First-principles data

HSE06-D3(BJ)//r2SCAN+rVV10 with a ωB97M-V cluster correction run on Si(111), with one F on each top Si atom, etch step (*Si)3Si• + CF3I(g) → (*Si)3SiI + CF3(g) (the dangling bond taking I from CF3I), 1.15 nm² cell (remark: r2SCAN+rVV10 missed its lab check on barriers; no saddle was found; semilocal DFT tends to lower or remove radicals' barriers; the barrier from the intact adsorbed state is unknown) finished: highest overall barrier between any state and a later state, with the desorption step counted = 0.12 eV